Simulation summary

compound, symmetry, system, method, remark, result
Cu63Sn, Fm-3m, -, r2SCAN meta-GGA, -, magnetization M 0.00 μB per atom
Tm2AlC, P63/mmc, -, r2SCAN meta-GGA, -, K0 78 GPa
LaIr3, R-3m, (01-12) surface, r2SCAN meta-GGA, -, work function Φ 4.02 eV
Cu2InAlSe3S, P1, -, HSE06 hybrid DFT, -, magnetization M 0.00 μB per atom
Hf2AgN(10-12), P63/mmc, -, r2SCAN meta-GGA, -, surface energy per unit area 1.85 J/m2
Cu3Ag, P4/nmm, -, r2SCAN meta-GGA, -, modulus of rigidity 34 GPa; Young's modulus E 94 GPa
Ag4TeSe2(11-1), P1, -, r2SCAN+rVV10, perhaps lowered by a distortion, surface energy per unit area 0.54 J/m2
Ag7Zn(P2O7)4, C2, -, HSE06 hybrid DFT, -, V/N 12.6 Å³/atom